First-principles data

Task: estimate the CHGNet 0.3.0 (machine-learned potential) result for B2 ScRu [Pm-3m, #221] (-1.5% (001) biaxial strain).
Answer: energy relative to the unstrained cell 2.841 meV/atom and mean in-plane stress, positive in tension -1.939 GPa

Q: What does DFT (PBEsol) give for tetragonal MnFeCo2 [P4mm, #99] (+1% uniaxial deformation along [100], cell otherwise fixed) (remark: doubtful)?
A: The density of states within about 0.2 eV of the Fermi level is 1.467 states/eV per atom, the mean Fermi velocity is 2.592 10⁵ m/s, the spin polarisation near the Fermi level is -17.33 %, the largest spin moment on one atom is 1.662 μB, the energy relative to the unstrained cell is 0.959 meV/atom and the uniaxial stress, positive in tension is 3.334 GPa.

Experimentally, unstrained NbSe2 (P63/mmc) has a band gap of 0 eV (a metal, no gap).
Task: estimate the PBE+D3(BJ) result for 1T-niobium diselenide [P-3m1, #164] (biaxially strained by -1.5% in the (0001) plane, cell otherwise fixed).
Answer: calculated band gap 0.00 eV

Task: estimate the r2SCAN+rVV10 result for cubic ordered Zn0.25Cd0.75O [P-43m, #215] (+1% (001) biaxial strain).
Answer: volume 14.9 Å³ per atom

Task: estimate the SevenNet-l3i5+D3(BJ) (machine-learned potential) result for monoclinic ordered Al0.5Sc0.25In0.25N [P2/m, #10].
Answer: volume 10.0 Å³ per atom

Q: What does DFT (PBE) give for rhombohedral ScBi2FeO6 [R3, #146] (+1% (0001) biaxial strain)?
A: The strain normal to the (0001) plane is -0.576 %.

Q: What does PBEsol+D3 give for a freestanding sheet of PbHgSe2 (in-plane εxx = εyy = +1.5%)?
A: The mean electron mass is 0.09 electron masses.

Task: estimate the DFT (PBE) result for a freestanding sheet of NbSeI2 (in-plane εxx = εyy = -1.2%).
Answer: calculated smallest direct gap 0.584 eV

Task: estimate the MACE-MPA-0 (machine-learned potential) result for phenacite-type germanium nitride (P63 starting geometry).
Answer: energy relative to the P63/m structure 0.00 meV/atom

Q: What does PBE+D3 give for LiCu [R-3m]?
A: The volume is 11.8 Å³ per atom.

Task: estimate the HSE06 hybrid DFT result for a freestanding sheet of CoTiO2Br2.
Answer: largest spin moment on one atom 2.650 μB

Q: What does GW (G0W0 from PBE) give for tetragonal LiBeAs [P4/nmm, #129] (-2% uniaxial strain parallel to [100])?
A: The calculated smallest direct gap is 1.852 eV.

Task: estimate the MACE-MPA-0 (machine-learned potential) result for SnGe2SeTe2 [P3m1] (remark: without LO-TO splitting).
Answer: top optical phonon 183 cm⁻¹

Task: estimate the AM05 result for orthorhombic TiWAl6 [Cmmm, #65] (remark: doubtful: it includes the strain energy of another functional's geometry).
Answer: energy of formation -0.30 eV per atom

Task: estimate the DFT (PBE) result for monoclinic ordered Hf0.5Ti0.5Si [P21/m, #11] (+2% (100) biaxial strain).
Answer: lattice constant a 5.095 Å, lattice constant b 3.793 Å, lattice constant c 6.896 Å, density 7.042 g/cm³, mean distance to the nearest neighbour 2.563 Å and shortest distance from Si to its first shell of neighbours 2.452 Å

Task: estimate the PET-OMAD-S (machine-learned potential) result for monoclinic ordered Zr0.25Ti0.75Si [Pm, #6] (-3.6% uniaxial strain parallel to [100]).
Answer: volume 15.0 Å³ per atom